Calculated properties

r2SCAN gives the (1 0 0) Y2RhSi2 surface (space group P4/mbm) (thickness t = 9.7 Å) an E_vac − EF of 3.38 eV.
HSEsol+SOC gives a thin (100)-oriented layer of Hf5In2 (around 13 Å thick, {211} surface in the parent cubic setting, substitutional Nb on the outermost Hf sites) an E_vac − EF of 3.91 eV.
r2SCAN+SOC gives the (1 0 0) SrIrGe3 surface (space group I4mm) (thickness t = 8.9 Å) an E_vac − EF of 3.97 eV.
rVV10 predicts that the (1 0 0) BaIrCu surface (space group C2/m) (thickness t = 15.9 Å) has an E_vac − EF of 2.84 eV.